First-principles data

Ca3MgCdO5 (space group P1, triclinic) by HSE06 hybrid DFT -> HSE06 Fermi surface complexity factor for electrons 1, smallest principal electron effective mass (HSE06) 0.38 mₑ, largest principal electron effective mass (HSE06) 0.40 mₑ, smallest HSE06-calculated vertical energy difference between the electron band and the next band near the CB edge 2.3 eV, assured electron complexity factor (HSE06) 1, assured electron density-of-states effective mass (HSE06) 0.38 mₑ